Computed values

1. orthorhombic RhSi (rhodium silicide) in Pnma, Si-site vanadium, chemical potentials bounded by the elemental phases or spontaneous vacancy formation, competing compounds not considered: RPBE on r2SCAN geometries (remark: not checked against measurements) defect formation energy of dissolved V, Rh-rich chemical potentials, bulk V reference 0.46 eV, defect formation energy of dissolved V, Si-rich chemical potentials, bulk V reference 2.04 eV